Simulation summary

According to r²SCAN, Cd1 Cu2 S2 Sn1 Te2 in Fmm2 has a lowest q = 0 optical phonon frequency ν_opt (minus sign if imaginary) of 47.37 1/cm.

According to MS2, In1 N1 Ti2 in R-3m (remark: doubtful: it includes the strain energy of another functional's geometry) has an energy per atom referenced to the P63/mmc structure of 35.49 meV/atom.

At the MS-B86bl level, ordered Zr2Ge0.5Si0.5 in I422 (-4.5% biaxial strain in (100), no Poisson relaxation) shows a density of electronic states g(E) within roughly 0.2 eV on either side of the Fermi level of 0.443 states/eV per atom, a strain energy of 85.03 meV/atom and an average in-plane stress (tensile positive) of -16.91 GPa.

At the optB88-vdW level, ScYPt2 in P4/mmm shows a density of electronic states g(E) within roughly 0.2 eV on either side of the Fermi level of 0.617 states/eV per atom and a Fermi velocity averaged over the Fermi surface of 6.213 10⁵ m/s.

At the PBEsol+DMFT level, face-centered cubic palladium (under uniaxial strain of +0.8% in the [111] direction) shows a maximum long-time d-shell magnetic moment in the paramagnetic phase of 0.140 μB, a maximum instantaneous local moment of a d shell of 0.741 μB and a QP mass enhancement of 1.303.

According to PET-OMat-S (machine-learned potential), In2AlAs2Bi in Cm (on the lattice of In2AlAs2Sb) has a lowest q = 0 optical phonon frequency ν_opt (minus sign if imaginary) of 33.61 1/cm.

At the SCAN+rVV10 level, Al1 C1 Hf2 in R-3m (at the lattice parameters of Hf2GaC) shows a density of electronic states g(E) within roughly 0.2 eV on either side of the Fermi level of 0.254 states/eV per atom and a Fermi velocity averaged over the Fermi surface of 6.518 10⁵ m/s.

At the WC level, Ca2Au2PSb in P3m1 shows a lowest q = 0 optical phonon frequency ν_opt (minus sign if imaginary) of 54.83 1/cm.

At the CHGNet 0.3.0 (machine-learned potential) level, Au2 Cu1 Nb3 Zn6 in Cmmm (under uniaxial strain of -2.4% in the [010] direction) (remark: without LO-TO splitting) shows a highest phonon wavenumber at q = 0 (without LO–TO splitting) of 184 1/cm.

According to HISS, L12 Ni3Sn (under uniaxial strain of -0.8% in the [001] direction) (remark: without LO-TO splitting) has a highest phonon wavenumber at q = 0 (without LO–TO splitting) of 267 1/cm.

At the rev-vdW-DF2 level, Cd1 Pb4 S1 Te4 in R3m shows a mean atomic volume of 32.7 Å³ per atom.

According to r²SCAN, As1 S2 Tl1 in R3m has a lowest q = 0 optical phonon frequency ν_opt (minus sign if imaginary) of -63.51 1/cm.

According to PET-MAD-S 1.6 (machine-learned potential), TaNbCuAl3 in R3m has a lowest q = 0 optical phonon frequency ν_opt (minus sign if imaginary) of 117.4 1/cm.

At the r²SCAN level, MgV2O6 (magnesium metavanadate) in C2/m shows a long-wavelength refractive index n∞ averaged over polarisation directions of 1.971.

According to HSE06, ordered Ba5Mg0.5Cd0.5 in I4/mmm has a formation energy from the elements of -0.05 eV atom⁻¹.

At the r²SCAN level, As2 Bi1 Ga4 N1 in I-42m shows a mean atomic volume of 20.9 Å³ per atom.

According to r²SCAN, B2 Ba2 Ca1 O6 in R-3m has a formation energy from the elements of -3.10 eV atom⁻¹.

According to SevenNet-l3i5 (machine-learned potential), Ni1 Pd2 Ti6 W3 in Immm has a bulk modulus B0 of 185 GPa.

At the HSE06 level, InGaAl2Sb2As2 in Cm (+2.4% uniaxial strain along [010]) shows a mean atomic volume of 27.5 Å³ per atom.

At the HSE06 level, TaW3Rh2 in Cmmm shows a density of electronic states g(E) within roughly 0.2 eV on either side of the Fermi level of 0.432 states/eV per atom.

According to SevenNet-0 (machine-learned potential), Al2 K1 Rb1 S4 in Pm (remark: doubtful: the cell and its end members may not have kept one structure) has a ΔE_mix vs. Ama2 RbAlS2 and Ama2 KAlS2 of 1.019 meV/atom.

According to MACE-MPA-0+D3(BJ) (machine-learned potential), Ba2 Ca1 O6 Se1 in Fm-3m has a formation energy from the elements of -2.42 eV atom⁻¹.

According to SevenNet-l3i5 (machine-learned potential), Bi1 Te1 Y2 in R-3m has a mean atomic volume of 30.9 Å³ per atom.

At the PBEsol level, Si2 Sn1 in Imma (-0.75% (001) biaxial strain) shows a density of electronic states g(E) within roughly 0.2 eV on either side of the Fermi level of 0.157 states/eV per atom, a strain energy of 1.014 meV/atom and an average in-plane stress (tensile positive) of -0.737 GPa.

At the HSE06 level, Au4 V1 in I4/mmm (+3% (001) biaxial strain) shows a density of electronic states g(E) within roughly 0.2 eV on either side of the Fermi level of 0.438 states/eV per atom, a strain energy of 9.667 meV/atom and an average in-plane stress (tensile positive) of 3.066 GPa.

According to PET-OMat-S (machine-learned potential), Mg3 N1 Sb1 in Pm-3m (at 2 GPa) has a direction-averaged lattice contribution to the thermal conductivity at 300 K of 7.714 W/(m·K) and an average lattice thermal conductivity of the isotopically pure crystal at 300 K of 7.917 W/(m·K).

At the HSE06 level, InGa2Al3As6 in P3m1 (+4.5% biaxial strain in the (0001) plane) shows a calculated minimum vertical band gap of 0.802 eV, a strain energy of 44.54 meV/atom and an average in-plane stress (tensile positive) of 6.165 GPa.

At the LDA level, Mg1 Se4 W1 in P2/c shows a mean atomic volume of 22.4 Å³ per atom.

At the evGW@r2SCAN level, Ga6 S1 Se5 in P3m1 (at 1.5 GPa) shows a calculated VBM–CBM gap of 2.09 eV.

At the PBEsol level, Cu2 Li1 S4 Sb1 in I-4 (remark: without LO-TO splitting) shows a highest phonon wavenumber at q = 0 (without LO–TO splitting) of 398 1/cm.

At the r²SCAN level, C7 Si5 Ti2 in R3m shows an average electron effective mass of 0.51 m_0.

At the r²SCAN level, Al2 In3 P1 Sb4 in R3m shows a formation energy from the elements of -0.26 eV atom⁻¹.